First-principles data

| Formula | Symmetry | System | Functional | Remark | Result |
|---|---|---|---|---|---|
| gas-phase ligand exchange WH2Cp2 + AlCl3 → WHCp2Cl + AlHCl2 | - | - | PW6B95-D3(BJ)//ωB97X-D3(BJ) | not checked against measurements | reaction enthalpy ΔHr (298 K) 75.0 kJ/mol |
| the reaction WH2Cp2* + H* → WHCp2* + H2* on W(110) | - | - | rev-vdW-DF2 | the barrier may be far too high, as the path may not begin at the reactant's lowest pose | W-H separation at the saddle point for the dissociating bond 2.56 Å; H···H distance in the TS, forming bond 0.77 Å; absolute value of the transition-state imaginary frequency, frozen slab 360 cm^-1; q_ads(TS), net Bader charge -0.59 e; zero-point energy correction to the forward activation energy -0.05 eV |
| amorphous Al2O3 with 7.2 OH per nm² | - | band of the bend of OH bonded to two Al (the highest in wavenumber of 6 such; one mode per cell), 1.1 nm² cell | PBEsol | not checked against measurements; one small patch, and a learned potential made the glass; rough, from few k-points | per-cell infrared absorption intensity summed over x and y in the surface plane 64 km/mol |
| [SiO(C3H4O3)(OH)2]²⁻(aq) | - | tetrahedral, singlet, ligand bound by 1 alcohol O; ligand, in any protonation state: L-lactate | B3LYP-D4/C-PCM with no outer waters | - | bond length from Si to the ligand's alcohol O 1.676 Å; Si–O distance (terminal oxo) 1.570 Å; bond length R(Si–OH) 1.672 Å |
| a free-standing (101) film of 8 cation layers cut from polar orthorhombic (Pca21) HfO2 | - | polar axis c, with 3 × (O replaced by 2 F) on each face per 36 Å² cell | LDA on r2SCAN+rVV10 geometries | not checked against measurements; includes the effect of the field from its faces' net charge; it may have no barrier to the lower form; only metastable | surface excess energy per unit area, averaged over the top and bottom surfaces and referenced to the crystal and free HF and H2O at 0 K -0.721 J/m^2; energy with respect to the bulk monoclinic (P21/c) phase and isolated HF and H2O molecules at 0 K -156.1 meV per cation; reaction energy relative to the bare film per O replaced by 2 F, consuming HF and releasing H2O (negative if favorable) -2.216 eV |
| CH2N(ads) → CH2(ads) + N(ads) on Si-terminated PtSi(011) (axes b < a < c) | - | - | RPBE//rev-vdW-DF2 | the surface itself rearranges; a much lower path may exist | activation energy from the adsorbed reactant 2.44 eV |
| SnF4 surface with (001) orientation | - | reaction Sn(NMe2)* + F* + HNMe2(g) → Sn(NMe2)2* + HF(g) at a top Sn atom (originally bonded to 6 F), surface unit cell of 1.65 nm² | RPBE//r2SCAN+rVV10 | not checked against measurements; a state may be metastable | reaction energy ΔE for taking up the ligand 1.15 eV |
| uncovered (111) face of rhodium | - | Co atom (bonded to 7 C, and to Rh of the surface) of intact adsorbed CoCp(CO)2, adsorbed at a surface density of 1.01 × 10¹⁴ per cm² | PBEsol ΔSCF on r2SCAN+rVV10 geometries | not checked against measurements; at best metastable, as a reacted form is lower; less sure for a transition metal in a compound | core-level Co 2p3/2 binding-energy shift (relative to Co bonded to 7 C in gaseous CoCp(CO)2, after adding the adsorbate-free surface's work function) -2.33 eV |
| adsorbate-free Ge(100) with buckled Ge-Ge dimers in a p(2×2) arrangement | - | N atom (in C9H24HfN3; bonded to 2 C and Hf, and to Ge of the surface; one of 2 alike) of the adsorbed product of the step Hf(NEtMe)4 → Hf(NEtMe)3* + NEtMe*, adsorbed at a surface density of 0.78 × 10¹⁴ per cm² | HSE06 ΔSCF on r2SCAN+rVV10 geometries | not checked against measurements; the product may have lower forms | binding-energy offset of the N 1s photoemission line from that of N bonded to one Hf and 2 C in Hf(NMeEt)4 gas 0.85 eV |
| an isolated pair of neutral N and Bi atoms | - | lowest electronic state found, classical scattering by the repulsive part of the potential, by centre-of-mass energy | scalar-relativistic ωB97M-V | not checked against measurements | transport cross section at 100 eV 3.32 Å²; transport cross section at 300 eV 1.96 Å²; transport cross section at 1000 eV 0.981 Å²; transport cross section at 3000 eV 0.461 Å² |
| cleavage of the Si–Sn bond by aqueous HF2⁻ in the SiH3-SnH3 cluster model of SiGeSn | - | extra explicit waters: 3, etchant: 1 M, mechanism: associative | DLPNO-CCSD(T)/CBS//B3LYP-D4 plus ωB97M-V/SMD solvation | this method missed its lab check | overall free-energy barrier ΔG‡ (25 °C, largest climb from the reactants or any earlier minimum) 65.2 kJ/mol; log₁₀(k_TST/s⁻¹) per bond (25 °C, [etchant] = 1 M) 1.4 |
| single Ge adatom on clean TiN(100) | - | - | r2SCAN+rVV10 | - | dTS(ad–N), shortest, lowest-barrier hop 2.25 Å; saddle-point height over the outermost atom of the clean surface, lowest-energy hopping path 1.77 Å; QTAIM (Bader) charge at the saddle point of the lowest-barrier hop 0.07 e; magnitude of the adatom's Hirshfeld magnetic moment (spin only) at the easiest hop's transition state 0.00 μ_B |
| P42/nmc ZrO2 containing 6.25 cation% La, 3.12 cation% Ce and compensating vacancies on 1.56% of O sites | - | σ = 0, single SQS configuration, Zr29La2CeO63 | r2SCAN | not checked against measurements; the tetragonal cell is distorted, and is tetragonal only on average | ε∞ (mean) 5.08 |
| the gas-phase silylation Zn(C2H5)2 + Si2H6 → Zn(C2H5)(SiH3) + SiH3CH2CH3 | - | - | transition-state theory with Eckart tunneling on PBE0-D3(BJ)//ωB97X-D3(BJ) | not checked against measurements | log₁₀ of the rate coefficient in cm³ molecule⁻¹ s⁻¹ at 100 °C in the high-pressure limit -32.5; log₁₀ of the rate coefficient in cm³ molecule⁻¹ s⁻¹ at 200 °C in the high-pressure limit -28.8; log₁₀ of the rate coefficient in cm³ molecule⁻¹ s⁻¹ at 300 °C in the high-pressure limit -26.4; log₁₀ of the rate coefficient in cm³ molecule⁻¹ s⁻¹ at 400 °C in the high-pressure limit -24.6 |
| rutile TiO2 | - | (100) film at +2% biaxial strain, space group Pnn2, the ideal rutile cell's axes, single domain at 0 K and fixed strain | r2SCAN+rVV10 with PBEsol's Born charges and ε∞ | this method missed its lab check; functionals disagree on how polar it is; the cell is polar, so this may be a frozen ferroelectric's response; undoped rutile TiO2 comes out much too soft | ΔD/(ε0 ΔE) normal to the film between E = ±1 MV/cm 287; change in out-of-plane polarization from 0 to 1 MV/cm 25.37 μC cm⁻²; stored energy density at an out-of-plane field of 1 MV/cm 12.47 J/cm³ |
| the gas-phase reaction Sc(MeCp)3 → ScH(MeCp)2 + cyclo[C(CH2)CHCHCHCH] | - | - | CCSD(T)//PBE0-D3(BJ) | not checked against measurements | heat of reaction, ΔH, at 298 K 224.2 kJ/mol |
| F interstitial in amorphous In-Ga-Zn-O (In:Ga:Zn = 1:4:1) | - | fluoride site in the -1 state, cation–F distances 1.99 Å (Ga), 2.08 Å (Zn), 2.29 Å (Ga), EF at the CB edge, vs. ½F2 | HSE06 (relaxed in HSE06) | a learned potential made the glass; not checked against measurements; one site in one model | defect formation energy, q = -1 -3.81 eV |
| uncovered (0001) face of ruthenium | - | surface Ru atom (bonded to 9 Ru, and to Ge of the adsorbate; level with the adsorbate-free surface's top heavy atom; one of 3 alike) beside reacted GeCl4 (split into ClGe (on Ru) and 3 × Cl (on Ru)), adsorbed at a surface density of 0.99 × 10¹⁴ per cm² | r2SCAN on r2SCAN+rVV10 geometries | other products may be lower | Q_Bader of Ru (ground state) -0.10 e; Bader charge on Ru in the core-hole state, including the charge of the hole -0.39 e; spread of initial-state Ru 3d5/2 binding-energy shifts over like sites (maximum minus minimum) 0.07 eV |
| nickel disilicide (NiSi2) | Fm-3m, No. 225 | silicon atoms randomly occupying nickel lattice sites, concentration 36% on the nickel sublattice, 12.1 per 100 sites overall | r2SCAN on PBEsol geometries | the lattice partly rebuilt itself on relaxing; a cell changed shape, which a film might not allow | g(EF), electronic density of states per atom at the Fermi level 0.28 states/(eV atom) |
| β-Si3N4 | P63/m | Ce on Si's site | DD-RSH-CAM | this charge state isn't settled | nearest-neighbour distance dNN of Ce (neighbour: N), charge -3 2.16 Å; displacement of Ce from the lattice site in charge state -3 0.29 Å |
| N_S defect in freestanding single-layer 2H-MoS2 at +2% biaxial strain | - | - | HSE06 | not checked against measurements | neutral-defect formation energy versus N2(g) and α-S 2.41 eV |
| amorphous indium gallium zinc oxide with an atomic ratio of In:Ga:Zn = 5:1:6 | - | O atom (bonded to 1 In and 3 Zn; 3.99 Å from the defect) at interstitial H (charge -1; as a hydroxyl; nearest metals Zn at 2.4 Å, In at 2.6 Å, In at 2.8 Å, In at 2.9 Å and In at 3.1 Å) | HSE06 on r2SCAN geometries | such values missed their lab check; a learned potential made the glass; metals trap two of the electrons, and in HSE06 such forms are almost never as stable as charge +1; includes a lasting rearrangement of the glass | nuclear quadrupole coupling constant C_Q of ¹⁷O -1.68 MHz |
| two-terminal structure with fcc Cu(111) leads joined by a bcc W(110) film of 7 atomic layers | - | written from the bottom layer up, lattice-matched with 9:7:9 surface cells, strains up to 1.7%, close-packed rows misoriented by 7° at the lower interface and 7° at the upper, upper lead a twin of the lower | r2SCAN + Landauer transport | this method missed its lab check on sharp joins of pure metals; an idealized interface | area-specific resistance 3.98 fΩ m²; 1 − T̄ (T̄ = mean electron transmission probability) 81.6 %; Landauer conductance divided by cross-sectional area 0.2049 ×10¹⁵ S/m² |
| the reaction Ni(Me-amd)* → Ni* + Me-amd* on Ni-terminated δ-Ni2Si(100) (axes b < a < c) | - | Me-amd: N,N'-dimethylacetamidinate | RPBE//rev-vdW-DF2 | - | activation energy from the adsorbed reactant 0.26 eV |
| OH-terminated amorphous SiO2 (4.1 OH nm⁻²) | - | C atom (in a molecule with no bond to the surface; bonded to 3 C and Ru; one of 3 alike) of intact adsorbed (2,4-dimethylpentadienyl)(ethylcyclopentadienyl)ruthenium, adsorbed at a surface density of 0.69 × 10¹⁴ per cm² | HSE06 ΔSCF on r2SCAN+rVV10 geometries | its lab check passed, but had no case like this; one small patch, and a learned potential made the glass; the surface is metastable, as it has a lower form | carbon 1s ionisation energy referred to the adsorbate-free surface's vacuum level after calibration against a single measured line 290.51 eV |
| zinc blende gallium monoarsenide | - | Co on the Ga site, defect density 1e20 cm-3, -1 charge state, 3 unpaired spins, electron-phonon scattering not included | HSE06 (partly with r2SCAN force constants) + T-matrix and Boltzmann transport | the same calculation in r2SCAN missed its lab check on dopants that give free carriers; the defect's scattering is probably a little low; leaves out scattering by the defect's spin or reorientation; the change in the bonds probably reaches beyond the atoms calculated | kL (T = 300 K, boundary scattering length 20 nm) 7.07 W/(m K); kL (T = 300 K, boundary scattering length 100 nm) 15.8 W/(m K); kL (T = 300 K, boundary scattering length 1000 nm) 29.3 W/(m K) |
| amorphous Zr2Al2O7 | - | reaction Zr-O + HF → Zr-F + H-O of one molecule with one Zr-O bond, at one 2.22 Å bond picked for a low product, with the attacked Zr bonded to 7 O, and the leaving O to 3 Zr at angles of 87° and 104° to the bond | PBE0-D3(BJ) on r2SCAN+rVV10 geometries | the same calculation in r2SCAN+rVV10 missed its lab check on reaction energies; a learned potential made the glass; other bonds change too; the search is unsure in glasses with a metal; the molecule splits at another bond first | reaction energy ΔE referenced to the isolated molecule and the bare glass, negative if favorable -1.31 eV |
| MoCl5 adsorbed on an isolated graphene sheet | - | non-dissociative adsorption, θ = 0.77 nm⁻² | rev-vdW-DF2//r2SCAN+rVV10 | not checked against measurements | adsorbate binding energy Eb (more negative = stronger binding) -0.65 eV |
| amorphous indium gallium zinc oxide with an atomic ratio of In:Ga:Zn = 2:3:1 | - | O atom (bonded to 3 Ga; 2.68 Å from the defect) at interstitial H (charge +1; as a hydroxyl; nearest metals Ga at 2.6 Å, Zn at 2.6 Å, Ga at 2.6 Å, Ga at 2.9 Å and Ga at 3.3 Å) | r2SCAN | such values missed their lab check; a learned potential made the glass | nuclear quadrupole coupling constant C_Q of ¹⁷O 5.66 MHz; asymmetry parameter of the nuclear quadrupole interaction 0.47 |
| Cl adsorbed on clean Ag(111), coverage 13.9 nm⁻² | - | surface unit cell of 0.86 nm² | r2SCAN+rVV10 | a rebuilt layer, which a real surface needn't reach | mean Bader charge before the modification, lifted surface Ag bonded to 4 Cl of the added atoms -0.02 e; mean q_Bader(Ag) after modification, lifted surface Ag bonded to 4 added Cl atoms 0.57 e; pre-modification mean bond distance of intact back bonds to Ag for lifted surface Ag coordinated by 4 added Cl 2.883 Å; mean Ag–Ag back-bond length after modification (intact bonds, lifted surface Ag bound to 4 added Cl) 3.124 Å |
| 4H-carborundum | P63mc, No. 186 | C–N complex (C_i–N_i), 4H polytype, charge -1, C1 symmetry, local vibrational mode: the 6th highest of 7, in a phonon gap | r2SCAN | - | kinetic energy distribution (KED) fraction for one silicon atom 1.71 Å from the defect's nitrogen 0.18; fractional contribution of a nearby carbon atom to the kinetic energy of the mode (greater of 2 such contributions) 0.14; proportion of the vibrational mode's kinetic energy localised on the nitrogen of the defect 0.12; kinetic energy distribution (KED) fraction for one carbon atom 1.45 Å from the defect's nitrogen 0.11; kinetic energy distribution (KED) fraction for one silicon atom 1.65 Å from the defect's nitrogen 0.07; squared amplitude of the mode's normalized mass-weighted eigenvector on one C atom 1.51 Å from the defect's C 0.05 |
| Cu substituting for Rh at the Σ3 (112)[1-10] symmetric tilt grain boundary in CsCl-type RhAl | - | substituting on the most compressed Rh site, one solute atom per 0.87 nm² | r2SCAN | not checked against measurements | energy change on moving the solute from a substitutional site in bulk RhAl to the segregation site -0.09 eV |